compound, space group, case, method, remark, result
reaction HI* → H* + I* on Si-terminated IrSi(011) (axes b < a < c) precovered with 8.9 I per nm², -, 1.57 nm² surface supercell, rev-vdW-DF2, "not checked against measurements; the layer rearranges into a higher form than its reference, and a lower one may exist", reaction energy (each species adsorbed separately) -0.09 eV
non-crystalline Ga-Zn oxide of metal composition Ga:Zn = 1:2, -, "O atom (bonded to 1 Ga and 2 Zn; 3.15 Å from the defect) at an O vacancy holding one H (charge +1; as H on metal; the missing O was bonded to 1 Ga and 2 Zn; nearest metals Ga at 1.8 Å, Zn at 1.9 Å, Zn at 2.4 Å, Zn at 3.3 Å and Zn at 3.4 Å)", r²SCAN, such values missed their lab check; a learned potential made the glass, quadrupole coupling C_Q of ¹⁷O 5.20 MHz; field-gradient asymmetry η 0.58
"TiN(111), with a full layer of O in the places of the next N, and H on one O in three", -, "N atom (in C8H27HfN4; bonded to 2 C and Hf) of reacted Hf(NMe2)4 (turned into C8H27HfN4 (with H3 from the slab, on O)), coverage 0.62 per nm²", r²SCAN on r²SCAN+rVV10 geometries, an idealized termination; other products may be lower, Bader charge of N (ground state) -1.27 e
clean α-Al2O3(0001) surface, -, "Sn atom (bonded to 3 Cl, and to 2 O of the surface) of intact adsorbed SnCl4, θ = 0.73 nm⁻²", HSE06 ΔSCF on r²SCAN+rVV10 geometries, "its lab check passed, but had no case like this; partly dissociated, with a bond stretched by over 18%; its calibration, in a metal, may not carry over; at best metastable, as a reacted form is lower; less sure, as electrons probably drifted into a level that the hole pulls down", "core-level Sn 3d5/2 binding energy (from the vacuum level of the adsorbate-free surface, calibrated to one measured line) 492.90 eV"
monoclinic HfO2, No. 14, "V_O-W_Hf complex, 4-coordinate O site, mean O–Hf bond length 2.20 Å, spin-only moments 2 μB (charge 0) and 3 μB (charge -1), charge -1 in a higher-lying local minimum", r²SCAN, this method missed its lab check, transition level above valence band (0/-1) 4.39 eV; transition level below conduction band (0/-1) 0.20 eV
hafnon (HfSiO4), -, "La_Hf-La_Hf complex, charge -1, spin 1/2, about C2h symmetry, nucleus: Hf with 8 O at 2.07 to 2.33 Å, 4.51 Å from the atom with the most spin, mean of 2 alike", DD-PBE0 on HSE06 geometries, the isotropic part lacks core polarization, isotropic ¹⁷⁷Hf hyperfine coupling a -0.45 MHz; axial ¹⁷⁷Hf hyperfine coupling b (A∥ = a + 2b) 1.57 MHz
bare (111)-oriented iridium surface, -, "P atom (bonded to 3 Cl, and to Ir of the surface) of intact adsorbed PCl3, θ = 0.98 nm⁻²", r²SCAN on r²SCAN+rVV10 geometries, "at best metastable, as a reacted form is lower", "Bader charge of P (ground state) 1.77 e; Bader charge of P (with the core hole, counting its charge) 0.74 e; adsorbate's gain of Bader electrons with the core hole (which overstates the charge transfer) 1.07"
"O-for-N substitution at a threefold N bonded to two Si and one Ga, close to the interface between Si3N4 and the polar faces of GaN", -, "1.4 Å inside the a-Si3N4 layer, measured from interface 1 with the Ga-face (0001) of GaN", HSE, one site in one model; shallow levels aren't counted; the defect moves or rebonds away from this site; the carrier is trapped on other atoms nearby, stable charge with the Fermi level at the VBM of GaN 1 e; stable charge with the Fermi level at the CBM of GaN 0.00 e
rutile SnO2, P42/mnm, "Al on Sn's site next to In on Sn's site, charge -1, spin 1/2, about Cs symmetry, nucleus: Sn with 6 O at 2.06 to 2.10 Å, 3.56 Å from the atom with the most spin", DD-PBE0 on HSE06 geometries, -, net spin on the atom (in its Voronoi cell) -0.001 electrons
Si dangling bond back-bonded to three O atoms near the SiO2/Si(110) interface, -, "4.3 Å into the amorphous SiO2 from interface 2, total charge 0, reaction: Si-H + HCl → Si-Cl + H2", r²SCAN+rVV10, one path at one site in one model; the reactants have a lower arrangement; not checked against measurements, energy of the initial state relative to the neutral passivated site alone and HCl in the gas 0.68 eV
the reaction Ru(Me-amd)2(CO)2* → Ru(CH3NC(CH3)NCH2)(Me-amd)(CO)2* + H* on Ru(10-15) precovered with 5.9 Si per nm², -, "1.69 nm² cell, Me-amd: N,N'-dimethylacetamidinate", harmonic transition-state theory on rev-vdW-DF2, "this method missed its lab check on clean surfaces' barriers; an adsorbed state may be short-lived; may be too fast, as any rise to the separated fragments isn't counted", log10 of the forward rate constant in s⁻¹ (200 °C) 5.9; log10 of the forward rate constant in s⁻¹ (300 °C) 7.3; log10 of the forward rate constant in s⁻¹ (400 °C) 8.3
"Si(100)-(2×1), with one F on each dimer atom", -, "C atom (bonded to 3 H and N; C-N 1.47 Å; one of 2 alike) of intact adsorbed ZrCp(NMe2)3, coverage 0.85 per nm²", PBEsol ΔSCF on r²SCAN+rVV10 geometries, "its lab check passed, but had no case like this; at best metastable, as a reacted form is lower", "core-level C 1s binding energy (from the vacuum level of the adsorbate-free surface, calibrated to one measured line) 291.21 eV"
one Cs adatom on free-standing monolayer 1H-MoS2 with one Mo replaced by Nb, -, -, rev-vdW-DF2 on r²SCAN+rVV10 geometries, the same calculation in r2SCAN+rVV10 missed its lab check, "binding energy (at its deepest site, against the free atom, positive if bound) 3.71 eV; energy relative to the free atom (at the transition state for passing through) 11.19 eV; energy relative to an adatom on the pristine sheet (at its deepest site) -1.87 eV; energy relative to an adatom on the pristine sheet (at the transition state for passing through) 13.04 eV"
OH-terminated amorphous SiO2 (4.1 OH nm⁻²), -, "band of the twist of CH2 bonded to C and Si (mixed with the rock of CH3 bonded to C; the higher in wavenumber of 2 such; one mode per cell) at the reacting site after the step O-H* + O-Si(nPr)Cl2* → (O)2Si(nPr)Cl* + HCl (earlier: Si(nPr)Cl3 binds at O-H and loses Cl as HCl), 1.5 nm² supercell", GGA-PBEsol, "not checked against measurements; one small patch, and a learned potential made the glass; the product may have lower forms; rough, from few k-points", "infrared intensity (per cell, summed over both in-plane directions) 0.3 km/mol"
Pd2Si, P-62m, "Mg migration by the vacancy mechanism, on Pd's site, paired with a vacancy of Pd", r²SCAN, -, Bader charge of Mg (at the transition state) 1.63 e; magnetic moment of Mg (at the transition state) 0 μB; relaxation volume (at the transition state) 9.0 Å³; shortest Mg-Pd distance (at the transition state) 2.71 Å; shortest Mg-Si distance (at the transition state) 2.74 Å
amorphous In-Ga oxide (In:Ga = 1:1), -, "Ga atom (bonded to 5 O at 1.86 to 2.08 Å) (the lower in coupling of 2 such), defect-free, quenched sample 6", LAK on r²SCAN geometries, such values missed their lab check; a learned potential made the glass, quadrupole coupling C_Q of ⁷¹Ga -11.7 MHz